Q: What does r2SCAN meta-GGA give for orthorhombic Fe2CoGe in #63?
A: The formation energy from the elements is -0.04 eV atom⁻¹.